DFT results

Formula; Symmetry; Case; Theory; Remark; Work function [eV]
Si₃Yb₅; P6₃/mcm; (101̄1) facet, slab thickness = 11.9 Å; PBEsol; -; 2.82
HfSTe; -; Sn(Hf) center (12-fold site) in a sheet, 1/12 substitution; PBEsol; -; 5.11
MgTiAuAg; F-43m; (110) surface, 9.1 Å film; GAM; -; 3.94
AuTi₄Zn; P4/mmm; (110) facet, slab thickness = 6.4 Å; r²SCAN+SOC; -; 4.24
MoN₂Zr; Pnma; (010) facet, slab thickness = 4.5 Å; LDA; -; 3.51
Mo₂Nb₃W₂; R3̄m; (101̄1) facet, slab thickness = 3.8 Å; HSE06; -; 4.03
TaTi2SiC4; P3m1; (11-20) surface, 6.5 Å film; AM05; -; 3.24
AlZnZr₂; -; (100) slab, film thickness ca. 11 Å, Miller indices {110} in the underlying tetragonal lattice, Ga substitution at the outermost Al positions; HSE12s; -; 3.84
NiPt₂; I4/mmm; (100) facet, slab thickness = 6.8 Å; N12; -; 4.63
NiPdTe; Pnma; (010) facet, slab thickness = 7.5 Å; r²SCAN+rVV10; -; 4.83
MoSi2; -; (101) film, about 12 Å thick; r2SCAN; -; 5.07
HfO₈TiW₂; Immm; (001) facet, slab thickness = 10.3 Å; PBEsol; doubtful: this method may have relaxed the cell to another structure than the given one; 4.26
Ca₄Mg; P4̄2₁c; (110) facet, slab thickness = 9.9 Å; PBEsol; -; 2.67
Bi₂Mg; C2/m; (001) facet, slab thickness = 8.6 Å; vdW-DF3-opt2; -; 4.34
AuZr₈; I4/mmm; (001) facet, slab thickness = 8.4 Å; r²SCAN+SOC; -; 3.58
Ag₂CaGa; R3̄m; (101̄0) facet, slab thickness = 5.2 Å; HSE06; -; 3.16
Mo₅Sc; C2/m; (100) facet, slab thickness = 19.1 Å; OFR2; -; 3.93
CaLiSn; P6̄m2; (112̄0) facet, slab thickness = 4.9 Å; HSE06; doubtful; 3.07
AlSbTi₄; C2/m; (110) facet, slab thickness = 3.4 Å; r2SCAN; -; 3.11
MgZr₂; C2/m; (101̄1) facet, slab thickness = 10.9 Å; LDA; -; 3.99
CoPt; -; (10-10) film, about 9 Å thick, with Al for the outermost Pt; HSE06; -; 4.97
NbMoS3Se; Pm; sheet, 4 layers; HSE06+D3(BJ); doubtful; 6.09
GeRuTa; P6̄m2; (112̄0) facet, slab thickness = 8.5 Å; PBEsol; -; 4.57
Ge₂Ta₃; P4/mbm; (100) facet, slab thickness = 10.2 Å; PBEsol; -; 4.48
CuSn2; Pnma; (001) surface, 17.6 Å film; r²SCAN+SOC; -; 4.51
BaMn2PAs; I4mm; (100) surface, 3.8 Å film; r2SCAN; -; 3.84
ZrTaC2; C2/m; (010) surface, 4.8 Å film; BLYP; -; 3.02
AlY₂; Pnma; (010) facet, slab thickness = 10.1 Å; BEEF-vdW; -; 3.69
AuSr₂; Pnnm; (001) facet, slab thickness = 6.7 Å; PBEsol; -; 2.78
monoclinic tungsten diphosphide; -; (110) facet, slab thickness = 8.7 Å; optB88-vdW; -; 5.12
La2InGe; Amm2; (110) surface, 9.4 Å film; SOGGA; -; 3.24
Cu₄Y₃Zn₂; C2/m; (010) facet, slab thickness = 8.5 Å; LDA; -; 3.80